Crystal  Symmetry  Functional  Result  experiment
rubidium potassium niobium nitride Rb3K5Nb8N16  Pc, no. 7  r2SCAN meta-GGA  density 3.98 g/cm³; energy above competing phases -1 meV/atom; cohesive energy 5.21 eV/atom  -
LiTlP2S6  P312, no. 149  optB86b-vdW  density 3.60 g/cm³; energy above competing phases 46 meV/atom  -
KBaCa2Sb2F  P4/nmm, no. 129  r2SCAN meta-GGA  density 3.69 g/cm³; energy above competing phases 73 meV/atom; cohesive energy 3.60 eV/atom  -
CsCu4TeSe2  P4/mmm, no. 123  r2SCAN meta-GGA  density 6.35 g/cm³; cohesive energy 3.39 eV/atom; states at Fermi level 0.208 per eV per atom  -
KZnAs  P4/nmm  r²SCAN+rVV10  density 4.20 g/cm³; cohesive energy 2.45 eV/atom  -
WSiO5  P4/n, no. 85  r²SCAN+rVV10  density 5.95 g/cm³; cohesive energy 6.55 eV/atom  -
cesium lithium yttrium oxide CsLiY2O4  P2/m, no. 10  r2SCAN meta-GGA  density 5.02 g/cm³; energy above competing phases 63 meV/atom; cohesive energy 5.70 eV/atom  -
cesium scandium molybdenum oxide CsScMo2O8  P-3m1, no. 164  r2SCAN meta-GGA  density 3.46 g/cm³; energy above competing phases -27 meV/atom; cohesive energy 5.80 eV/atom  -
titanium nickel arsenide TiNiAs  F-43m, no. 216  r²SCAN+rVV10  density 6.82 g/cm³; energy above competing phases 153 meV/atom; cohesive energy 4.99 eV/atom; states at Fermi level 0.77 per eV per atom  -
lutetium manganese silicide LuMn2Si2  I4/mmm, no. 139  r2SCAN meta-GGA  density 7.45 g/cm³; energy above competing phases -49 meV/atom; cohesive energy 4.64 eV/atom; states at Fermi level 0.37 per eV per atom  -
PbFCl-type BaHCl  -  r2SCAN meta-GGA  density 4.12 g/cm³; energy above competing phases -42 meV/atom; cohesive energy 3.75 eV/atom  density 4.15 g/cm³ (PbFCl type)
silver copper mercury iodide AgCuHgI4  I-4, no. 82  r2SCAN meta-GGA  density 5.75 g/cm³; energy above competing phases 2 meV/atom; cohesive energy 2.05 eV/atom  -
1T-SnSe2  P-3m1, no. 164  optB86b-vdW  density 5.84 g/cm³; energy above competing phases -19 meV/atom  density 6.01 g/cm³ (trigonal)
La2PtIn intermetallic  Fm-3m, no. 225  DFT (PBE)  density 8.75 g/cm³; energy above competing phases 208 meV/atom; cohesive energy 4.73 eV/atom; states at Fermi level 0.93 per eV per atom  -
Nb2Al2Si2H  P1  r2SCAN meta-GGA  density 5.17 g/cm³; cohesive energy 4.84 eV/atom; states at Fermi level 0.256 per eV per atom  -
terbium nickel boride TbNi2B6  Cmmm, no. 65  r2SCAN meta-GGA  density 6.95 g/cm³; energy above competing phases 61 meV/atom; states at Fermi level 0.21 per eV per atom  -